Calculated properties

We ran HSE on interstitial C near SiO$_{2}$ on the (0001)/(000-1) faces of 4H-SiC, model 3 (0.6 Å into amorphous SiO$_{2}$ from interface 2, C face (000$\bar{1}$) of 4H-SiC against SiO$_{2}$, bonded to 1 C + 1 O at charge +2 and to 1 C + 1 H + 1 O + 1 Si at charge -2) (remark: one site in one model; one charge is only metastable; includes a wider rearrangement of the stack; a charge may be bound only by the small cell; this method missed its lab check) and found that its E$_{t}$ − E$_{v}$ (0/-1), 4H-SiC is 3.72 eV, its 0/-1 charge-transition level with respect to the 4H-SiC CBM, positive below it is -0.59 eV, its E$_{t}$ − E$_{v}$ (0/-1), a-SiO$_{2}$ is 6.34 eV and its thermodynamic transition level (0/-1), energy below the conduction band minimum of amorphous SiO$_{2}$ is 1.13 eV.